* SiO2 (nitrided) on SiC (4H polytype, polar planes), C atom (bonded to 4 Si at 1.87 to 1.90 Å; 2.4 Å from the defect's centre; 3.3 Å into the 4H-SiC from the interface at the C face (000-1) of 4H-SiC) at interstitial H (charge 0; spin moment 1 μB; 2.1 Å into the 4H-SiC from the interface at the C face (000-1) of 4H-SiC) in a stack: PBEsol ΔSCF on HSE06 geometries (remark: atoms' shifts narrowly missed their lab check; one small model of the interface; the mean of any spin-split line) EB(C 1s, with defect) − EB(C 1s, same atom without defect) -0.21 eV
* hydroxylated (010) surface of β-Ga2O3 with OH densities of 5.8 nm⁻² (terminal) and 5.8 nm⁻² (bridging), C atom (in C4H10GaO3; bonded to 2 H, C and Ga; C-C 1.51 Å, C-Ga 1.98 Å) of the adsorbed product of the step O-GaEt2* + O3 → O-GaEt(CH2CH2-OOOH)* (earlier: GaEt3 binds at O-H and loses Et as C2H6), θ = 0.73 nm⁻²: r²SCAN ΔSCF on r²SCAN+rVV10 geometries (remark: not checked against measurements; the product may have lower forms) C 1s core-level shift vs. C bonded to 2 H, C and Ga in gas-phase GaEt3 -0.39 eV, initial-state C 1s shift relative to C bonded to 2 H, C and Ga in triethylgallium vapour 0.54 eV, final-state (screening) part of the C 1s shift (relative to C bonded to 2 H, C and Ga in gaseous GaEt3) -0.93 eV
* bare W(110) surface, C atom (in C6H15NSi; bonded to 3 H and C; one of 3 alike) of reacted SiH3(NiPr2) (split into C6H16NSi (on W) and H (on W)), θ = 0.88 nm⁻²: r²SCAN ΔSCF on r²SCAN+rVV10 geometries (remark: not checked against measurements; other products may be lower; the hole is probably overscreened in this small cell; a charge-transfer final state, so the main line may lie higher) C 1s binding energy shift with respect to C bound to 3 H and another C in gaseous SiH3(NiPr2) (adsorbate-free surface's work function added) -0.21 eV
* bare Ir(111) surface, C atom (bonded to N and 3 C; one of 2 alike) of intact adsorbed W(NtBu)2(NMe2)2, θ = 0.63 nm⁻²: PBEsol ΔSCF on r²SCAN+rVV10 geometries (remark: not checked against measurements; a charge-transfer final state, so the main line may lie higher) core-level C 1s binding-energy shift (relative to C bonded to N and 3 C in gaseous W(NtBu)2(NMe2)2, after adding the adsorbate-free surface's work function) 0.76 eV
* (2×1)-reconstructed Si(100) surface with one Si–OH and one Si–H per dimer, all Si–OH on the same side of the row, C atom (in C9H24HfN3; bonded to 3 H and N; one of 3 alike) of the adsorbed product of the step O-H* + Hf(NEtMe)4 → O-Hf(NEtMe)3* + HNEtMe, θ = 0.85 nm⁻²: PBEsol ΔSCF on r²SCAN+rVV10 geometries (remark: not checked against measurements; the surface is metastable, as it has a lower form; the product may have lower forms) C 1s CLS referenced to C bonded to 3 H and N in free Hf(NMeEt)4, average of 4 like atoms -0.32 eV
* fully oxygen-covered TiN(111), with the O adatoms extending the N sublattice and a third of them carrying H, C atom (in C2H6Al; bonded to 3 H and Al; C-Al 1.95 Å) of the adsorbed product of the step O-H* + AlMe3 → O-AlMe2* + CH4, θ = 1.08 nm⁻²: r²SCAN ΔSCF on r²SCAN+rVV10 geometries (remark: not checked against measurements; an idealized termination; the product may have lower forms; the hole is probably overscreened in this small cell) C 1s CLS (reference: C bonded to 3 H and Al in TMAl gas, WF of the adsorbate-free surface added) -2.60 eV, final-state (screening) part of the C 1s shift (relative to C bonded to 3 H and Al in gaseous AlMe3, after adding the adsorbate-free surface's work function) -1.51 eV
* gaseous propene, C atom (bonded to 3 H and C), in the isolated-molecule limit: CCSD(T) with a fixed core hole on r²SCAN+rVV10 geometries C 1s binding energy shift relative to C bonded to 4 H in gas-phase CH4 0.02 eV
* bare cubic TaN(100), distorted, C atom (in CH3O; bonded to 3 H and O) of reacted SiMe3(OMe) (split into C3H9Si (on N) and CH3O (on Ta)), coverage 0.65 per nm²: PBEsol ΔSCF on r²SCAN+rVV10 geometries (remark: not checked against measurements; the thin slab distorts; the surface is metastable, as it has a lower form; the slab is probably too thin, so it may be 0.4 eV off; other products may be lower) core-level C 1s binding-energy shift (relative to C bonded to 3 H and O in gaseous SiMe3(OMe), after adding the adsorbate-free surface's work function) -2.03 eV
* zinc-blende GaAs (F-43m), C on As's site next to Ga on As's site, charge +1, atom: C with 4 Ga at 2.00 to 2.05 Å, part of the defect: PBEsol ΔSCF on r²SCAN geometries (remark: such values missed their lab check; the ground state's spin is unsure; one k-point can split like atoms by about 0.3 eV; less sure, as charge may have moved towards the hole) ΔEB(C 1s) relative to C_As (q = -1) 0.31 eV
* bare Ge(100) slab with p(2×2) dimer buckling, C atom (bonded to 2 H, C and Al; one of 3 alike) of intact adsorbed AlEt3, θ = 0.78 nm⁻²: PBEsol ΔSCF on r²SCAN+rVV10 geometries (remark: not checked against measurements; at best metastable, as a reacted form is lower) binding-energy shift ΔEB of the C 1s level relative to C with 2 H, C and Al as neighbors in gaseous Et3Al -1.69 eV
* bare Cu(111) surface, C atom (bonded to 3 F and C; one of 2 alike) of intact adsorbed hexafluoroacetylacetone (enol), θ = 1.14 nm⁻²: RPBE ΔSCF on r²SCAN+rVV10 geometries (remark: not checked against measurements) core-level C 1s binding-energy shift (relative to C bonded to 3 F and C in gaseous Hhfac, a mean over 2 such atoms, after adding the adsorbate-free surface's work function) -2.87 eV
* 4H-carborundum (P63mc, hexagonal), Si-on-C antisite complexed with Ti replacing Si, 4H polytype, charge 0, on the C site with 4 Si at 1.89 Å and the Si site with 4 C at 1.88 to 1.89 Å, atom: C with 3 Si at 1.85 to 1.87 Å and 1 Ti at 2.00 Å, 2.0 Å from the defect: HSE06 ΔSCF on r²SCAN geometries (remark: such values missed their lab check) C 1s XPS chemical shift vs. the equivalent site in the defect-free crystal -0.61 eV, C 1s core-level shift with respect to the site-averaged pristine bulk value -0.64 eV